1. Al2 Ge1 Mg1 O6 (110) surface (space group C2/c, no. 15), 12.5 Å film: HSE06 hybrid DFT calculated direct band gap 3.599 eV
2. As1 Cl1 Nb1 O5 Rb1 (100) surface (space group P4/nmm, no. 129), 6.7 Å film: r2SCAN meta-GGA calculated direct band gap 3.931 eV
3. Al2BAs3 (space group I-4m2), (100) surface, 3.8 Å film: HSE06 hybrid DFT calculated direct band gap 1.930 eV
4. lanthanum yttrium oxide (LaYO4) (space group Cm, no. 8): r2SCAN+D3(BJ) calculated direct band gap 4.388 eV